Calculated properties

| Formula | Space group | Case | Theory | Remark | WF [eV] |
|---|---|---|---|---|---|
| Fe$_{2}$Pd$_{6}$Ag | - | (001) thin film, about 8 Å thick (on the ordered crystal's own axes), with Mn for the outermost Fe | DFT (r2SCAN) | - | 4.0 |
| LaYAl$_{2}$ (110) | P4/mmm | 10.3 Å film | hybrid DFT (HSE06) | - | 3.0 |
| SrPtAuSn$_{2}$ | - | (100) thin film, about 9 Å thick (on the ordered crystal's own axes), with Pb for the outermost Sn | WC | - | 3.6 |
| Pd$_{3}$Te$_{4}$ (10$\bar{1}$1) | R$\bar{3}$m | 3.5 Å film | DFT (PBEsol) | doubtful | 4.8 |
| LaFeGe$_{3}$ (100) | I4mm | 4.3 Å film | DFT (PBEsol) | - | 4.1 |
| Ta2Nb2C3 | R-3m | (10-11) surface, 10.7 Å film | r2SCAN+SOC | doubtful: the cells may differ in a second way, such as a distortion that only some of them made, so their differences needn't come from the stated change | 4.5 |
| Pd$_{5}$Se (010) | C2/m | 8.7 Å film | vdW-DF2 | - | 5.4 |
| CoPt$_{2}$Ni (100) | I4/mmm | 5.7 Å film | hybrid DFT (HSE06) | doubtful: the cells may be in different spin or electronic states, so their differences needn't come from the stated change | 4.8 |